Calculated properties

DFT-r2SCAN predicts that La6CuIn5 (Cmmm) has an energy of formation of -0.53 eV/atom.
DFT-r2SCAN gives rhombohedral Cu<sub>3</sub>ZnGe (R-3m) an energy of formation of 0.01 eV/atom.
DFT-r2SCAN predicts that tetragonal LaFe<sub>4</sub>B<sub>4</sub> (P4<sub>2</sub>/n) has an energy of formation of -0.28 eV/atom.
DFT-r2SCAN gives Na3Ag3CdCl8 (R-3m) an energy of formation of -1.37 eV/atom.
DFT-r2SCAN gives tetragonal Rh<sub>2</sub>ZrIn (I4/mmm) an energy of formation of -0.85 eV/atom.
r²SCAN+rVV10 gives monoclinic Rb<sub>2</sub>Y<sub>2</sub>PaSe<sub>6</sub> (C2/m) an energy of formation of -1.93 eV/atom.
DFT-r2SCAN predicts that hexagonal Zr<sub>2</sub>CBi (P6<sub>3</sub>/mmc) has an energy of formation of -0.76 eV/atom.
r²SCAN+rVV10 predicts that monoclinic Rb<sub>3</sub>Tl<sub>2</sub>PaS<sub>6</sub> (C2/m) has an energy of formation of -1.21 eV/atom.